When Ru3Al (#225) is calculated with r²SCAN, the magnetic moment is 0.64 Bohr magnetons per atom.
We ran DFT-LDA on frankdicksonite (BaF2) (+3% uniaxial deformation along [110], cell otherwise fixed) and found that its calculated VBM–CBM gap is 6.62 eV. In experiments on unstrained BaF2 (fluorite, Fm-3m), the band gap is 10.59 eV (low temperature).